When orthorhombic AlZnON (Pmc21, No. 26) is calculated with DFT-r2SCAN, the shear modulus is 79.4 GPa, the Young's modulus is 206 GPa, the Poisson ratio is 0.30, the density is 4.61 g/cm³, the hydrostatic bulk modulus is 172 GPa and the universal anisotropy index is 0.13.

When orthorhombic barium gallium antimonide BaGa2Sb2 (Pnma, No. 62) is calculated with r2SCAN+rVV10, the shear modulus is 29.0 GPa, the Young's modulus is 71.0 GPa, the Poisson ratio is 0.23, the density is 5.94 g/cm³, the hydrostatic bulk modulus is 42.3 GPa and the universal anisotropy index is 0.56. In the lab, it shows a density of 5.95 g/cm³ (orthorhombic, calculated from X-ray cell).

We ran r2SCAN+rVV10 on trigonal manganese iridium telluride Mn2IrTe6 (P-31m, No. 162) and found that its shear modulus is 18.1 GPa, its Young's modulus is 47.3 GPa, its Poisson ratio is 0.31, its density is 7.64 g/cm³, its hydrostatic bulk modulus is 38.6 GPa and its universal anisotropy index is 1.4.

We ran r2SCAN+rVV10 on triclinic BaSbS2F (P-1, No. 2) and found that its shear modulus is 16.3 GPa, its Young's modulus is 41.2 GPa, its Poisson ratio is 0.26, its density is 4.54 g/cm³, its hydrostatic bulk modulus is 28.1 GPa and its universal anisotropy index is 0.60.

When orthorhombic calcium silver silicide Ca3Ag4Si4 (Immm, No. 71) is calculated with DFT-r2SCAN, the shear modulus is 30.8 GPa, the Young's modulus is 80.4 GPa, the Poisson ratio is 0.31, the density is 4.80 g/cm³, the hydrostatic bulk modulus is 66.0 GPa and the universal anisotropy index is 0.46.

When cubic ordered GaSb0.125As0.875 (F-43m, No. 216) is calculated with DFT-r2SCAN, the shear modulus is 45.3 GPa, the Young's modulus is 111 GPa, the Poisson ratio is 0.23, the density is 5.32 g/cm³, the hydrostatic bulk modulus is 69.1 GPa and the universal anisotropy index is 0.41.

When monoclinic lanthanum scandium gallium oxide La2ScGaO6 (P21/c, No. 14) is calculated with DFT-r2SCAN, the shear modulus is 85.0 GPa, the Young's modulus is 219 GPa, the Poisson ratio is 0.29, the density is 6.46 g/cm³, the hydrostatic bulk modulus is 173 GPa and the universal anisotropy index is 0.12.

We ran DFT-r2SCAN on tetragonal titanium germanide Ti2Ge (P4/nmm, No. 129) and found that its shear modulus is 58.4 GPa, its Young's modulus is 152 GPa, its Poisson ratio is 0.30, its density is 5.70 g/cm³, its hydrostatic bulk modulus is 128 GPa and its universal anisotropy index is 3.8.